DFT results

* calcium metagermanate in I41/a, tetragonal, T/K = 300: r2SCAN lattice thermal conductivity (κl) along [100] 4.8 W m-1 K-1, lattice thermal conductivity along the b axis 4.8 W m-1 K-1, lattice thermal conductivity κl in the c direction 4.7 W m-1 K-1